First-principles data

r²SCAN run on tetragonal Pt4Ag [No. 87] finished: ΔEf = 0.02 eV/atom
HSE12+SOC run on tetragonal WOCl4 [No. 79] finished: theoretical smallest valence-to-conduction band gap at the same k-point = 3.236 eV
r2SCAN+SOC run on cubic CdSe [No. 225] finished: electronic DOS in a window of about ±0.4 eV centered on the Fermi energy = 0.240 states/eV per atom
optB86b-vdW run on orthorhombic Bi4Te3O4 [No. 38] finished: electronic DOS in a window of about ±0.4 eV centered on the Fermi energy = 0.189 states/eV per atom
HSE run on hexagonal EuAgBi [No. 186] finished: ΔEf = -0.73 eV/atom
PET-OMAD-S (machine-learned potential) run on Sr2AlNbO6 [Fm-3m] finished: average volume per atom = 11.7 Å³/atom
GGA-PBEsol run on Pb7Se5Te2 [R-3m] (remark: doubtful) finished: average electron effective mass = 0.13 m_e
BEEF-vdW run on HgPbSn2Te4 [P2/m] finished: electronic DOS in a window of about ±0.2 eV centered on the Fermi energy = 0.338 states/eV per atom
r²SCAN run on trigonal NaLi2AcP2 [No. 164], -1.5% isotropic strain within the (0001) plane finished: ε(0) = 21.7
GGA-PBEsol run on hexagonal BaNiO3 [No. 186], +2% biaxial strain parallel to (0001), zero out-of-plane strain (remark: without LO-TO splitting) finished: maximum zone-center phonon frequency (no LO-TO splitting) = 632 cm⁻¹
HSE run on tetragonal Zr4RhGe [No. 97] finished: ΔEf = -0.71 eV/atom
PET-OMat-S (machine-learned potential) run on tetragonal MnIrGa [No. 107], same cell size and shape as MnCoGa finished: lowest optical-branch frequency at the BZ center (negative for an imaginary mode) = 179.2 cm⁻¹
HSE run on orthorhombic Mg2ZnO3 [No. 71], external pressure of 8 GPa finished: theoretical smallest valence-to-conduction band gap at the same k-point = 5.768 eV
HSE run on AlB2-type CrB2 [No. 191], [1-100]–[11-20] shear strain: +0.75% finished: theoretical bandgap = 0.00 eV; vs observed: unstrained CrB2 (P6/mmm): band gap 0 eV (a metal, no gap)
r²SCAN run on Zn4SSe3 [Cm], -1.5% biaxial strain in the (001) plane, other dimensions held finished: energy relative to the unstrained structure = 4.980 meV atom⁻¹, average in-plane stress (tensile positive) = -2.510 GPa
r²SCAN run on trigonal LiRuF6 [No. 149], +2.4% isotropic strain within the (0001) plane finished: lowest optical-branch frequency at the BZ center (negative for an imaginary mode) = 125.0 cm⁻¹
MACE-MPA-0 (machine-learned potential) run on MnPd2Cu [Fm-3m] (remark: without LO-TO splitting) finished: maximum zone-center phonon frequency (no LO-TO splitting) = 195 cm⁻¹
PET-OMAD-S (machine-learned potential) run on monoclinic Nb2Se3 [No. 11] finished: lowest optical-branch frequency at the BZ center (negative for an imaginary mode) = 81.98 cm⁻¹
HSE12s run on tetragonal CrNi4 [No. 87] finished: theoretical bandgap = 0.00 eV
SOGGA run on MgAg2SnS4 [P-42m], -2% biaxial strain in the (001) plane finished: energy relative to the unstrained structure = 2.834 meV atom⁻¹, average in-plane stress (tensile positive) = -0.977 GPa
SevenNet-0+D3(BJ) (machine-learned potential) run on Hg7Se6Te [R3m], at 1 GPa (remark: without LO-TO splitting) finished: maximum zone-center phonon frequency (no LO-TO splitting) = 177 cm⁻¹
r²SCAN run on rhombohedral CoPtSi4 [No. 166] finished: electronic DOS in a window of about ±0.2 eV centered on the Fermi energy = 0.178 states/eV per atom, ħω_p (directional average) = 5.003 eV, basal-plane Drude plasma energy ħω_p = 5.280 eV, intraband plasma energy for polarisation parallel to the c axis = 4.394 eV, directionally averaged resistivity–mean free path product = 17.99 10⁻¹⁶ Ω m², in-plane ρλ product = 16.11 10⁻¹⁶ Ω m²
PBEsol+D3(BJ) run on tetragonal AlB4N5 [No. 82] finished: average electron effective mass = 0.40 m_e
HSE run on hexagonal CaCu2Al [No. 194] (remark: without LO-TO splitting) finished: maximum zone-center phonon frequency (no LO-TO splitting) = 316 cm⁻¹